First-principles data

Calculations on a vacuum-separated Hf0.5Zr0.5O2 (001) slab containing 6 cation layers and constructed from the monoclinic structure (space group P21/c) (Hf and Zr in alternate planes, 2×1 cell, bare, doped with 1 Y for Hf and 1 interstitial H per 53 Å² cell, dopants in the middle layers) with r2SCAN on r2SCAN+rVV10 geometries (remark: not checked against measurements) yield an energy of solution with bixbyite Y2O3 and H2O as reactants and monoclinic HfO2 as product of 0.082 eV per Y.